Simulation summary

HSE06 gives a manganese–arsenic defect pair (Mn_{Ga}–As_{N}) in wurtzite gallium nitride (#186) (charge +2, spin 1, about C3v symmetry, nucleus: Mn with 3 N at 1.80 to 1.81 Å and 1 As at 2.23 Å, part of the defect and with the most spin) (remark: not checked against measurements) a ⁵⁵Mn quadrupole coupling constant CQ of 4.91 MHz and a nuclear quadrupole coupling asymmetry η of 0.00.
PBEsol on HSE06 geometries predicts that a substitutional manganese impurity at the lanthanum site (Mn_{La}) in A-type lanthanum oxide (charge -1, spin 5/2, about C3v symmetry, nucleus: Mn with 4 O at 2.08 to 2.15 Å, part of the defect and with the most spin) (remark: not checked against measurements) has a ⁵⁵Mn quadrupole coupling constant CQ of 39.2 MHz.